With HSE06 + transition-state theory with a kT/h prefactor, we obtain for a Ge dangling bond bonded to two Si atoms and one Ge atom near the interface between SiO2 and fully relaxed Si0.25Ge0.75(001) (1.4 Å into the Si0.25Ge0.75 from interface 1, total charge 0, reaction: Ge• + NH3 → Ge-NH2 + H) (remark: one path at one site in one model; the bonds that change differ from those named; the released atom ends up bonded, not free; an end point may not be fully relaxed; the products have a lower arrangement; not checked against measurements) a log10 of the backward rate constant in s⁻¹, including ZPE correction, at 125 °C of 1.9 and a log10 of the backward rate constant in s⁻¹, including ZPE correction, at 400 °C of 6.7.